First-principles data

compound  symmetry  system  method  remark  result
intermetallic Mg<sub>3</sub>Ag<sub>3</sub>Al<sub>2</sub>  #71  -  DFT-r2SCAN  -  CIELAB lightness L* 92; a* (CIELAB colour) -1; b* 1; CIELAB chroma C* 1
ordered Rb<sub>0.25</sub>K<sub>0.75</sub>TlCl<sub>2</sub>  #166  -  r2SCAN+rVV10  -  m<sub>e</sub>* 0.51 mₑ
lithium scandium oxide LiScO<sub>2</sub>  #141  -  DFT-r2SCAN  -  m<sub>e</sub>* 0.75 mₑ
mercury thallium sulfide HgTl<sub>2</sub>S  #160  -  r2SCAN+rVV10  -  reflectance at 450 nm 48 %; reflectance at 550 nm 45 %; reflectance at 633 nm 45 %; reflectance at 650 nm 45 %
C<sub>6</sub>H<sub>2</sub>N<sub>14</sub>O<sub>4</sub>  #14  -  DFT-r2SCAN  -  r2SCAN gap without SOC 2.51 eV
MnPt2Cu5  Pbam  -  DFT-r2SCAN  -  Mn 3d electron count per atom (filled states) 5.5; occupied Mn 3d band center relative to the Fermi level -3.13 eV; Pt 5d electron count per atom (filled states) 9.2; occupied Pt 5d band center relative to the Fermi level -3.39 eV; Cu 3d electron count per atom (filled states) 9.8; occupied Cu 3d band center relative to the Fermi level -2.71 eV
chromium vanadium oxide CrVO<sub>3</sub>  #1  -  r2SCAN+U  -  m<sub>e</sub>* 4.80 mₑ
Zr6MnSi2  P-62m  -  DFT-r2SCAN  -  electric field gradient V<sub>zz</sub> at Mn 2.58 ×10²¹ V/m²; EFG asymmetry (Mn) 0.00; modulus of the manganese nuclear quadrupole coupling e²Qq/h 20.6 MHz; position of the highest-frequency peak in the manganese NQR spectrum 6.17 MHz; electric field gradient V<sub>zz</sub> at Si 1.75 ×10²¹ V/m²; EFG asymmetry (Si) 0.00
strontium actinium uranium oxide Sr<sub>2</sub>AcUO<sub>6</sub>  #14  -  r2SCAN+U  -  formation energy relative to the convex hull 21 meV/atom; calculated density 7.23 g/cm^3
ordered Hf<sub>0.25</sub>Ti<sub>0.75</sub>Si  #6  -  DFT-r2SCAN  -  ΔH<sub>f</sub> -0.80 eV atom⁻¹
thallium scandium niobium chloride Tl<sub>2</sub>ScNb<sub>6</sub>Cl<sub>18</sub>  #148  -  DFT-r2SCAN  -  minimum Nb–Cl interatomic distance 2.46 angstrom; minimum Sc–Cl interatomic distance 2.52 angstrom; minimum Tl–Cl interatomic distance 3.39 angstrom
intermetallic Ni<sub>2</sub>IrZn<sub>8</sub>  #12  -  DFT-r2SCAN  -  real part of the dielectric function at 633 nm -2.5; optical dielectric constant (imaginary part, 633 nm) 17
intermetallic BaAu<sub>2</sub>Zn<sub>6</sub>  #123  -  DFT-r2SCAN  -  unscreened Drude plasma frequency ħω_p 6.48 eV; minimum principal-axis bare plasma energy ħω_p,min 4.78 eV; lowest plasmon excitation energy 10.04 eV; plasmonic quality factor −ε<sub>1</sub>/ε<sub>2</sub> at 633 nm 0.88; fraction of incident sunlight absorbed by an opaque specimen 24 %; luminous transmittance T<sub>lum</sub> for a 10 nm thin film 18 %
Cu3SnS4  I-42m  -  DFT-r2SCAN  metallic, and in good metals electrons carry most of the heat  K/G 2.74; v<sub>l</sub> 5.04 km/s; transverse acoustic velocity 2.50 km/s; average sound velocity 2.80 km/s; Debye temperature T<sub>D</sub> 312 K; lower limit of lattice thermal conductivity 0.78 W/m·K
intermetallic DyCoSn<sub>2</sub>  #2  Mössbauer signal from 119Sn nuclei  DFT-r2SCAN  -  mean IS (vs. CaSnO<sub>3</sub> or SnO<sub>2</sub>) 1.83 mm/s
CaLa2CoO6  P-1  -  r2SCAN+U  -  conduction-band density-of-states effective mass 11 mₑ; CB effective density of states at 300 K 8.7e+20 per cm³; energy of the next same-spin conduction band above the lowest conduction band 0.00 eV; spin splitting between the conduction band edges 0.00 eV; hole effective mass m<sub>p</sub>* 4.3 mₑ; DOS effective mass m*<sub>DOS</sub> (holes) 4.1 mₑ